Crystal; Space group; System; Theory; Remark; Result
amorphous Al₂O₃ with 7.2 OH per 100 Å² of surface; -; "reaction [C2H3O2]* + Mo(MeCp)(CO)2(NO) → [C2H3O2]Mo(MeCp)(CO)(NO)* + CO (Mo(MeCp)(CO)2(NO) = dicarbonyl(methylcyclopentadienyl)(nitrosyl)molybdenum) at a full inhibitor layer of acetic acid (bound by AcOH + OH* → C2H3O2* + H2O; 5.4 per nm²), supercell area 1.11 nm², p_gas = 10 Pa"; transition-state theory on HSE06-D3(BJ)//r2SCAN+rVV10; "not checked against measurements; from a constrained structure, not a true saddle; one patch of a glass that a learned potential made; the reference layer relaxed to a lower form; the slab has a lower form; with estimated vibrations"; "log10 of net reaction events per site per second at 150 °C, disregarding competing reactions -15.2; log10 of net reaction events per site per second at 250 °C, disregarding competing reactions -12.7; log10 of net reaction events per site per second at 350 °C, disregarding competing reactions -11.0"
adsorbate-free Si(001)-(2x1); -; band of the Si-H stretch of SiH bonded to three Si (one mode per cell) at the reacting site after the step SiH2Cl2(g) → SiHCl2* + H* (at the two atoms of one dimer (bare Si and bare Si)), 2.4 nm² per periodic cell; rev-vdW-DF2; "not checked against measurements; the product may have lower forms"; IR intensity per cell from the dynamic dipole normal to the surface 9.1 km/mol
elementary step SiHF* + * → SiF* + H* on C54-TiSi₂(111) with Si termination; -; -; r2SCAN+rVV10//rev-vdW-DF2; "the same calculation in rev-vdW-DF2 missed its lab check; the surface itself rearranges"; energy barrier for the surface reaction from the adsorbed initial state 0.60 eV
single Li adatom on a free-standing pristine 1H-WSe₂ monolayer; -; -; rev-vdW-DF2 on r2SCAN+rVV10 geometries; the same calculation in r2SCAN+rVV10 missed its lab check; "binding strength at the deepest site, measured from the isolated atom (positive if bound) 1.03 eV; ΔE_TS for atom permeation, referenced to the gas-phase atom 1.99 eV"
SiCl4 adsorbed on fluorinated bixbyite In2O3(111), with 3.4 bridging F per nm²; -; coverage 0.56 per nm², intact; r2SCAN+rVV10; "at best metastable, as a reacted form is lower in r2SCAN+rVV10; a bond of the surface opens"; "total Bader charge summed over the adsorbate atoms, net of nuclear charge 0.17 e; ΔE_vac on adsorption 0.02 eV"
adsorbed TaBr₄ on Si-terminated TaSi₂(101̄2); -; -; detailed balance with unit sticking on optB88-vdW//rev-vdW-DF2; the same calculation in rev-vdW-DF2 missed its lab check on binding energies; "log10 of the desorption rate constant in s⁻¹ at 200 °C -11.8; log10 of the desorption rate constant in s⁻¹ at 300 °C -6.6; log10 of the desorption rate constant in s⁻¹ at 400 °C -2.9"
β-Si₃N₄; -; zirconium incorporated on the silicon sublattice; G0W0@r2SCAN + r2SCAN relaxation energies; "less sure for a partly filled d or f shell; the host's gap may be too narrow; not converged with the cell's size; not checked against measurements"; "acceptor ionization energy (-1/0) 4.91 eV; (-2/-1) defect level above the top of the valence band 5.48 eV"
wurtzite Al₀.₆₇Sc₀.₃₃N co-doped with Be on 4.17% of cation sites and O on 4.17% of anion sites; -; unstressed single-domain crystal, disorder represented by a single Al₃₀Sc₁₆Be₂N₄₆O₂ quasirandom cell; r2SCAN+rVV10; this method missed its lab check; "piezo coefficient d33 23.0 pm/V; piezo coefficient d31 -8.2 pm/V; piezo coefficient d15 -2.2 pm/V; d33,f (clamped film, along c) 12.88 pm/V"
amorphous In-Ga-Zn oxide (In:Ga:Zn = 1:1:2); -; "H atom (of a hydroxyl; nearest O at 0.968 and 2.60 Å; its O has Ga at 1.91 Å (which has 4 O), Zn at 2.00 Å (4 O)) at interstitial H (charge +1; as a hydroxyl; nearest metals Ga at 2.4 Å, Zn at 2.5 Å, Ga at 3.2 Å, In at 3.3 Å and In at 3.6 Å)"; r2SCAN meta-GGA; "such values missed their lab check, which had only other elements; a learned potential made the glass"; "C_Q(²H) 0.296 MHz; asymmetry η_Q of the quadrupole coupling tensor 0.06"
monoclinic ZrO2; P21/c; S on O's site, in its lowest form at each charge; HSE06 hybrid DFT; not checked against measurements; "change in defect formation energy at -1.5% volumetric strain under hydrostatic deformation, charge state 0 54 meV; change in defect formation energy at +1.5% volumetric strain under hydrostatic deformation, charge state 0 -86 meV; strain-induced shift in formation energy under -2% in-plane biaxial strain on (001), charge state q = 0 628 meV; strain-induced shift in formation energy under +2% in-plane biaxial strain on (001), charge state q = 0 -530 meV; ΔE^f (q = 0, σ ∥ [100], ε = -1%) -4 meV; ΔE^f (q = 0, σ ∥ [100], ε = +1%) -7 meV"
TiAl; P4/mmm; interstitial N, under 1 bar each of NH3 and H2, if no compound forms; PBEsol on rescaled r2SCAN geometries; "not checked against measurements; run without spin, though r2SCAN would give the crystal moments; beyond the dilute limit, so only a formal value"; "log10 of the equilibrium concentration of dissolved N in atoms per host atom at 100 °C 22.6; log10 of the equilibrium concentration of dissolved N in atoms per host atom at 400 °C 12.9; log10 of the equilibrium concentration of dissolved N in atoms per host atom at 800 °C 8.7"
aqueous reaction H3PO4 + In(OH)2(OGa(OH)2(H2O))(H2O) → P(O)(OH)2(OGa(OH)2(H2O)) + In(OH)3(H2O); -; 1 M in pure H2O, no dissociation, no explicit solvent waters; r2SCAN-D4/SMD//B3LYP-D4; checked against only a few measurements; ΔG_rxn at 25 °C 1.8 kJ/mol
AlMe2(OiPr) adsorbed on bare cubic TaN(100), distorted; -; adsorbed without dissociation, 0.65/nm²; r2SCAN+rVV10; "the thin slab distorts; the surface is metastable, as it has a lower form"; "energy cost of deforming the surface to its adsorbed geometry 0.46 eV; E(adsorbate in adsorbed geometry) − E(relaxed free adsorbate) 1.11 eV; adsorbate-surface interaction energy relative to the deformed fragments -4.97 eV; nonlocal vdW term of the adsorption energy -0.66 eV"
aluminum interstitial in amorphous ZrO₂; -; E_F = (E_VBM + E_CBM)/2; PBEsol on r2SCAN geometries; "not checked against measurements; a learned potential made the glass"; energetically favored charge state 3 e
gaseous InHEt2; -; -; PBE0-D3(BJ); -; "electric dipole moment 0.71 D; orbital energy of the HOMO -6.60 eV; calculated E_gap (HOMO-LUMO) 5.37 eV; zero-point vibrational energy 351.8 kJ/mol; S⦵(298 K) 396 J/(mol K); ω of the strongest IR band (harmonic) 1748 cm^-1"
an extra Cs atom in amorphous SiO2; -; charge +1, Fermi level at mid-gap, mean over cells' lowest sites; r2SCAN meta-GGA; "not checked against measurements; a learned potential made the glass"; "incorporation energy with respect to bulk Cs -2.66 eV; solution energy relative to a free cesium atom -3.34 eV"